r2SCANh predicts that Au$_{3}$RbSe$_{2}$ in #164 has a formation enthalpy of -0.53 eV/atom.